Calculated properties

## *CH3CH2I → *CH2CH2I + *H on Ru(0001) predosed with fluorine to 11.8 atoms nm⁻², in-plane cell area 1.02 nm²
r2SCAN+rVV10//rev-vdW-DF2 results
remark: the same calculation in rev-vdW-DF2 missed its lab check on clean surfaces' barriers; the barrier may be far too high, as the path may not begin at the reactant's lowest pose; the clean surface's value is doubtful; the top lies below the separated reactants or products
transition-state energy relative to that on the clean surface, both referenced to the gas phase: 1.69 eV

## reaction Rh(EtCp)(cod)* → Rh(cod)* + (EtCp)* on Rh(211) precovered with 1.1 (EtCp) per nm², 1.78 nm² cell, cod: 1,5-cyclooctadiene
RPBE//rev-vdW-DF2 results
remark: the clean surface was searched harder than the layer
transition-state energy relative to that on the clean surface, both referenced to the gas phase: 0.80 eV

## step MoO2I2* + Al* → MoO2I* + AlI* on Mo(110) with a preadsorbed Al coverage of 14.3 nm⁻², in-plane cell area 1.12 nm²
RPBE//rev-vdW-DF2 results
remark: only an estimate, as no saddle converged
transition-state energy relative to that on the clean surface, both referenced to the gas phase: 1.83 eV

## reaction Ir(CH2CHCHCH2)(Cp)* → Ir(CH2CHCHCH2)* + (Cp)* on Ir(211) precovered with 7.7 CO per nm², in-plane cell area 1.82 nm²
RPBE//rev-vdW-DF2 results
remark: the barrier may be too high, as the path starts above the reactants' lowest state; the clean surface was searched harder than the layer; DFT didn't follow the whole path; the clean surface's value is doubtful; it binds differently on the clean surface
transition-state energy relative to that on the clean surface, both referenced to the gas phase: 5.34 eV